Calculated properties

When O on Se's site in TeSe5 (space group C2) (site 4c at 0.11 0.62 0.82, in the growth that favours it most) is calculated with r²SCAN+rVV10 with HSE06 band edges, the defect formation energy at mid-gap is 1.30 eV.